## AlCl3(ad) → AlCl2(ad) + Cl(ad) on Al/Ni-terminated NiAl(110) precovered with CH2CHCH2 at 3.2 × 10¹⁴ cm⁻², 0.94 nm² cell
harmonic transition-state theory on optB88-vdW//rev-vdW-DF2 results
remark: the same calculation in rev-vdW-DF2 missed its lab check on clean surfaces' barriers; the surface itself rearranges; any barrier to entering the layer is left out; may be too fast, as any rise to the separated fragments isn't counted
log10 of the reaction probability per collision from the gas (300 °C, if the layer doesn't block it): 0.0

## am-InGaZnO4, In atom (bonded to 6 O; 3.31 Å from the defect) at an O vacancy (charge +2; the missing O was bonded to 3 In; nearest metals In at 2.1 Å, In at 2.2 Å, In at 2.4 Å, Ga at 3.2 Å and In at 3.3 Å)
DFT-r2SCAN results
remark: not checked against measurements; a learned potential made the glass; without the cell's charged background, about 0.2 eV higher per unit of positive charge; with the core hole its sign may differ
initial-state In 1s binding-energy shift (relative to its element's mean in the defect-free film): 0.22 eV
initial-state In 1s binding-energy shift (relative to the same atom without the defect): -0.01 eV

## InAl3P4 (space group P-43m), Ru on In's site, an ordered alloy
r2SCAN with HSE06 band edges results
remark: a charge may not be stable
lowest stable charge: -2 e

## lattice diffusion of Ti in fcc Ir
RPBE results
remark: the same calculation in r2SCAN missed its lab check
energy of the substitutional Ti above the most stable state of Ti there: 0.00 eV
energy of the pair of substitutional Ti and a vacancy on Ir sites above the most stable state of Ti there: 1.50 eV

## aqueous cleavage of the Si-O bond of the silicon oxynitride cluster model Si(NH2)(OH)2-OSiH3 by HF with HCl, 3 further explicit waters, etchant at 1 mol/L, its parts already together, an alternative to the lowest path found, associative path
ωB97M-V/SMD//B3LYP-D4 results
remark: this method missed its lab check; rough, as a constrained structure stands in for a saddle
Gibbs energy barrier at 25 °C (largest rise from the reactants or any minimum reached first): 42.0 kJ/mol

## wurtzite ZnO (space group P63mc), N on O's site next to Na on Zn's site, charge +2, spin 1, about C1 symmetry, nucleus: Na with 3 O at 2.13 to 2.21 Å and 1 N at 2.77 Å, part of the defect, 2.77 Å from the atom with the most spin
DFT-HSE06 results
quadrupole coupling eQVzz/h of ²³Na: -6.59 MHz
field-gradient asymmetry η: 0.47
net spin on the atom (in its Voronoi cell): 0.006 electrons
net s spin on the atom (in its PAW sphere): 0.001 electrons
net p spin on the atom (in its PAW sphere): 0.001 electrons

## aqueous cleavage of the Si-O bond of SiF-O at a corner of the cube Si8O12, whose other corners bear H (a cluster model of SiO2) by HF2⁻, 3 further explicit waters, etchant at 1 mol/L, associative path
LC-ωPBE-D3(BJ)/SMD//B3LYP-D4 results
remark: this method missed its lab check
Gibbs energy barrier at 25 °C (largest rise from the reactants or any minimum reached first): 52.5 kJ/mol
log10 of the Eyring rate per bond in s⁻¹ (25 °C, 1 mol/L of etchant): 3.6

## 6L WS2 with layer sequence AbA–BcB–AbA–CaC–BcB–CaC (bottom to top), sites lettered from the bottom, anions in capitals
r2SCAN+rVV10 results
spacing between the facing atomic planes of layers 1 and 2 (from the bottom): 3.131 Å
spacing between the facing atomic planes of layers 2 and 3 (from the bottom): 3.120 Å
spacing between the facing atomic planes of layers 3 and 4 (from the bottom): 3.118 Å
spacing between the facing atomic planes of layers 4 and 5 (from the bottom): 3.120 Å
spacing between the facing atomic planes of layers 5 and 6 (from the bottom): 3.132 Å

## gas-phase ligand exchange Mo(N(CH3)2)4 + AlH3 → MoH(N(CH3)2)3 + AlH2(N(CH3)2)
ωB97X-D3(BJ) results
transition-state entropy at 298 K and 1 bar (relative to the separated reactants, singlet path, step 2 of 2): -178.0 J/(mol K)
zero-point contribution to the transition-state enthalpy (relative to the separated reactants, singlet path, step 2 of 2): 19.4 kJ/mol

## C_i near the a-Al2O3/a-InGaZn4O7 interface, 5.7 Å into the amorphous InGaZn4O7 from interface 2, bonded to 3 O at charge +4, bonded to 1 In + 2 O at charge +2
TASK results
remark: one site in one model; shallow levels aren't counted; includes a wider rearrangement of the stack; its depth differs with its charge
stable charge with the Fermi level at the VBM of amorphous InGaZn4O7: 4 e
stable charge with the Fermi level at the CBM of amorphous InGaZn4O7: 2 e

## a-In–Ga–Zn–O with cation ratio In:Ga:Zn = 2:1:2, In atom (with a share of the trapped electrons; neighbours O at 2.15, 2.18, 2.26, 2.28 and 2.41 Å; nearest metal In at 2.98 Å; 2.29 Å from the defect) at an O vacancy holding one H (charge -1; as H on metal; the missing O was bonded to 3 In and 1 Zn; nearest metals In at 1.8 Å, In at 2.2 Å, Zn at 2.2 Å, In at 2.3 Å and Zn at 3.7 Å)
DFT-r2SCAN results
remark: a learned potential made the glass; it may ionize in a larger cell; metals trap two of the electrons, and in HSE06 such forms are almost never as stable as charge +1
gain of s electrons in the atom's sphere (relative to the same atom without the defect): 0.08

## Ga2O3 in non-crystalline form, reaction Ga-O + H2S → Ga-SH + H-O of one molecule with one Ga-O bond, at one 1.88 Å bond picked as typical, with the attacked Ga bonded to 4 O, and the leaving O to 3 Ga at angles of 123° and 136° to the bond
rev-vdW-DF2 on r2SCAN+rVV10 geometries results
remark: the same calculation in r2SCAN+rVV10 missed its lab check on reaction energies; a learned potential made the glass; other bonds change too; the search is unsure in glasses with a metal; the molecule falls apart with no barrier; includes a lasting rearrangement of the glass
reaction energy (from the free gas and the empty glass, negative if favourable): 1.84 eV

## (CH3)2NNH2* → CH3N(CH2)NH2* + H* on Mo(110) already carrying 1.7 × 10¹⁴ C6H6/cm², 1.75 nm² cell
harmonic transition-state theory on RPBE//rev-vdW-DF2 results
remark: may be too fast, as any rise to the separated fragments isn't counted
log10 of the forward rate constant in s⁻¹ (200 °C): 8.4
log10 of the forward rate constant in s⁻¹ (300 °C): 9.2
log10 of the forward rate constant in s⁻¹ (400 °C): 9.7

## 4H-silicon carbide (space group P63mc, No. 186), vacancy–Ti complex (v(Si)–Ti(Si)), in its lowest form at each charge
DFT-HSE06 results
remark: not checked against measurements
lowest principal value of the elastic dipole (positive if it expands the crystal) (charge -2, Fermi level at the valence band top): 7.5 eV
middle principal value of the elastic dipole (positive if it expands the crystal) (charge -2, Fermi level at the valence band top): 11.4 eV
highest principal value of the elastic dipole (positive if it expands the crystal) (charge -2, Fermi level at the valence band top): 16.5 eV

## free-standing (110) slab of tetragonal (P42/nmc) HfO2 with 8 cation layers, indexed on a 3.6 × 3.6 × 5.2 Å cell, with 2 H2O taken up on each face per 26 Å² cell
LDA on r2SCAN+rVV10 geometries results
remark: the same calculation in r2SCAN+rVV10 missed its lab check; the bare film is only metastable; it may have no barrier to the lower form; only metastable
energy change from the bare film (per H2O taken up, negative if favorable): -2.286 eV

## a-In–Ga–Zn–O with cation ratio In:Ga:Zn = 3:2:1, O atom (bonded to 2 In and 1 Ga; 3.79 Å from the defect) at an O vacancy holding one H (charge -1; as H on metal; the missing O was bonded to 2 In, 1 Ga and 1 Zn; nearest metals Ga at 1.9 Å, Zn at 2.1 Å, In at 2.2 Å, In at 2.4 Å and In at 3.6 Å)
DFT-r2SCAN results
remark: such values missed their lab check; a learned potential made the glass; it may ionize in a larger cell; metals trap two of the electrons, and in HSE06 such forms are almost never as stable as charge +1
quadrupole coupling C_Q of ¹⁷O: 4.31 MHz
field-gradient asymmetry η: 0.66

## amorphous HfO2 between Ti3AlC(001) electrodes, Ti atom (bonded to 1 H at 1.97 Å, 1 C at 2.16 Å, 1 O at 2.29 Å and 3 Al at 2.64 to 3.20 Å; bonded to the added H; in the electrode's outer plane) at interstitial H (0.9 Å outside the electrode's outer plane) in a stack
PBEsol ΔSCF on r2SCAN geometries results
remark: atoms' shifts narrowly missed their lab check; one small model of the interface; the stack's own moments are left out
core-level Ti 2p binding-energy shift (relative to the same atom without the defect): 0.13 eV
initial-state part of the Ti 2p shift (relative to the same atom without the defect): 0.10 eV
final-state (screening) part of the Ti 2p shift (relative to the same atom without the defect): 0.03 eV

## surface obtained by adding 4.4 O atoms per nm² to bare Al(110), recoil ejection of O from the surface, kick along the outward normal to the O atom, which has 2 O-Al bonds to the surface and is outermost, 0.90 nm² cell at 0 K, one trajectory after a recoil of 10.63 eV
r2SCAN molecular dynamics results
gain in potential energy (at 62.41 fs): 8.81 eV
gain in potential energy (at 79.08 fs): 9.29 eV
gain in potential energy (at 100.08 fs): 9.58 eV

## MgZnSe2 (space group P-4m2, No. 115), Si substitutional on Zn, an ordered alloy
r2SCAN+rVV10 results
Bader charge of the Si atom (defect charge +2): 2.22 e
Bader charge of the Si atom (defect charge 0): 0.84 e

## reduction [PtCl(OH)4(H2O)]⁻ + 2 H⁺ + 2 e⁻ → [PtCl(OH)2(H2O)]⁻ + 2 H2O in aqueous solution
ωB97M-V/SMD//B3LYP-D4 with no outer waters results
remark: this method missed its lab check; the method's mean absolute error on like measurements is 0.49 V
standard reduction potential vs SHE: 1.07 V

## reaction Al(dmap)Cl* → AlCl* + dmap* on Al/Cu-terminated η2-CuAl(001) (axes b < c < a), dmap: 1-dimethylamino-2-propoxide
optB88-vdW//rev-vdW-DF2 results
remark: this method puts whole depositions too far uphill
reaction energy (each species adsorbed separately): 0.51 eV

## non-crystalline In-Ga oxide of metal composition In:Ga = 2:1, In atom (bonded to 5 O; 3.91 Å from the defect) at interstitial H (charge -1; as H on metal; nearest metals In at 1.8 Å, In at 2.0 Å, Ga at 2.4 Å, Ga at 3.3 Å and Ga at 3.6 Å)
LAK on r2SCAN geometries results
remark: such values missed their lab check, which had only other elements; a learned potential made the glass; usually not the lowest form at this charge; the sign means little, as η is near 1
quadrupole coupling C_Q of ¹¹⁵In: 264 MHz

## the gas-phase dissociative ionization e⁻ + Hf(NMe2)3(O2CH) → Hf(NMe2)2(O2CH)⁺ + NMe2 + 2 e⁻
B2GP-PLYP-D3(BJ)//ωB97X-D3(BJ) results
remark: not checked against measurements
thermochemical threshold energy at 0 K: 9.31 eV

## bare (-111) surface of the monoclinic polymorph of ZrO2, ordered monolayer of the alcohol C8H18O (R-OH → RO* + H*, R = octyl, H* on a surface anion), 2.25 molecules per nm², 1 per cell
r2SCAN+rVV10 on rev-vdW-DF2 geometries results
remark: not checked against measurements
reaction energy per molecule (from the uncoated surface and the gas, negative if favourable): -2.21 eV

## gas-phase ligand exchange MoH2(EtCp)2 + AlH3 → MoH3(EtCp) + AlH2(EtCp)
PW6B95-D3(BJ)//ωB97X-D3(BJ) results
remark: not checked against measurements; the saddle lies below the separated products
activation enthalpy at 298 K (from separated reactants, triplet path): 91.4 kJ/mol

## α-cristobalite SiO2(101) with 4.9 single silanols per nm², band of the wag of CH2 bonded to C and N (the higher in wavenumber of 2 such; one mode per cell) at the reacting site after the step O-H* + SiMe3(NEt2) → O-SiMe2(NEt2)* + CH4, 1.6 nm² cell
r2SCAN+rVV10 results
remark: not checked against measurements; the product may have lower forms
infrared intensity (per cell, field normal to the surface): 0.9 km/mol

## amorphous SiBCN with 8 at.% H (Si28B24N54C8H10 model), reaction B-C + CH3OH → B-OCH3 + H-C of one molecule with one B-C bond, at one 1.55 Å bond picked as typical, with the attacked B bonded to 2 N and 1 C, and the leaving C to 2 B and 2 Si at angles of 99°, 111° and 118° to the bond, at the transition state
r2SCAN+rVV10 results
remark: the glass is a bond-switching model
Bader charge of the attacked B: 2.26 e
Bader charge of the leaving C: -2.48 e
Bader charge of the molecule's O: -1.28 e
Bader charge of the transferred H: 0.37 e

## non-crystalline Ga-Zn oxide of metal composition Ga:Zn = 1:5, O atom (neighbours Ga at 1.85 Å (which has 4 O), Ga at 1.89 Å (4 O), Zn at 2.13 Å (2 O), Zn at 2.20 Å (5 O); 3.36 Å from the defect) at an O vacancy holding one H (charge -1; as H on metal; the missing O was bonded to 1 Ga and 3 Zn; nearest metals Zn at 1.6 Å, Zn at 2.2 Å, Zn at 2.2 Å, Ga at 2.3 Å and Zn at 3.3 Å)
LAK ΔSCF on r2SCAN geometries results
remark: not checked against measurements; a learned potential made the glass; it may ionize in a larger cell; metals trap two of the electrons, and in HSE06 such forms are almost never as stable as charge +1; without the cell's charged background, about 0.2 eV higher per unit of positive charge
core-level O 1s binding-energy shift (relative to its element's mean in the defect-free film): -0.07 eV

## corundum (aluminum oxide), Mg–Ga complex (Mg(Al)–Ga(Al)), charge +2, spin 3/2, about C1 symmetry, nucleus: O with 3 Al at 1.90 to 2.00 Å, with the most spin
DFT-HSE06 results
principal ¹⁷O hyperfine value (smallest in size): 20.8 MHz
principal ¹⁷O hyperfine value (middle in size): 23.2 MHz
principal ¹⁷O hyperfine value (largest in size): -99.5 MHz
core-polarization part of the isotropic ¹⁷O hyperfine coupling: 35.1 MHz

## hydrogen-terminated Ge(001)-2×1 surface, reaction SiHCl3(g) + H* → SiHCl2* + HCl(g) (exchange with a surface group; the two bonds swap partners) at a surface Ge atom, 2.56 nm² cell
transition-state theory on rev-vdW-DF2//r2SCAN+rVV10 results
remark: not checked against measurements
log10 of the rate of crossing the barrier in s⁻¹ (from the gas at 1 Torr, per free site, 300 °C): -9.6
log10 of the rate of crossing the barrier in s⁻¹ (from the gas at 1 Torr, per free site, 400 °C): -7.8
log10 of the rate of crossing the barrier in s⁻¹ (from the gas at 1 Torr, per free site, 500 °C): -6.5
log10 of the rate constant of crossing the barrier in s⁻¹ (from the adsorbed state, 300 °C): -0.3
log10 of the rate constant of crossing the barrier in s⁻¹ (from the adsorbed state, 400 °C): 1.7
log10 of the rate constant of crossing the barrier in s⁻¹ (from the adsorbed state, 500 °C): 3.2

## reactant complex of the gas-phase protolysis Cu(P(CH3)3)(acac) + HCOOH → Cu(P(CH3)3)(HCOO) + Hacac, singlet; Hacac: acetylacetone (enol), acac: acetylacetonate
ωB97X-D3(BJ) results
Cu-O distance (bond that the reaction breaks): 2.01 Å
Cu-O Mayer bond order (bond that the reaction breaks): 0.70
H-O distance (bond that the reaction breaks): 1.02 Å
H-O Mayer bond order (bond that the reaction breaks): 0.88
Cu-O distance (bond that the reaction forms): 3.58 Å
Cu-O Mayer bond order (bond that the reaction forms): 0.00

## the reaction SiF2I2* → SiF2I* + I* on Si-terminated hexagonal MoSi2(10-11)
harmonic transition-state theory on optB88-vdW//rev-vdW-DF2 results
remark: the same calculation in rev-vdW-DF2 missed its lab check on barriers
log10 of the forward rate constant in s⁻¹ (200 °C): 8.1
log10 of the forward rate constant in s⁻¹ (300 °C): 8.8
log10 of the forward rate constant in s⁻¹ (400 °C): 9.4
log10 of the reaction probability per collision from the gas (300 °C): -2.8